Calculated properties

Calculations on a surface Hf atom (bonded to 4 O and 3 F; 2.7 Å below the adsorbate-free surface's top heavy atom) beside intact adsorbed SiMe3Cl on fluorinated m-HfO2(-111) at a coverage of 18.3 F atoms nm⁻² (coverage 0.76 per nm²) with HSE06 ΔSCF on r²SCAN+rVV10 geometries (remark: its lab check passed, but had no case like this; the surface is metastable, as it has a lower form; a bond of the surface opens; less sure for a transition metal in a compound) yield a XPS chemical shift of Hf 4f7/2 from the substrate component of 0.79 eV. Calculations on a Hf atom (in C3H9HfNO; bonded to O and N, and to 2 O of the surface) of the adsorbed product of the step (O)2Hf(NEtMe)2* + H2O → (O)2Hf(NEtMe)(OH)* + HNEtMe (earlier: Hf(NEtMe)4 binds at O-H and loses NEtMe as HNEtMe, then the grafted group loses NEtMe as HNEtMe to another O-H) on amorphous SiO2 bearing 4.1 OH groups per square nanometer (coverage 0.69 per nm²) with HSE06 ΔSCF on r²SCAN+rVV10 geometries (remark: not checked against measurements; one small patch, and a learned potential made the glass; the surface is metastable, as it has a lower form; the product may have lower forms; less sure for a transition metal in a compound) yield a Hf 4f7/2 BE shift (ref. Hf bound to 4 N in gaseous TEMAH) of 1.99 eV.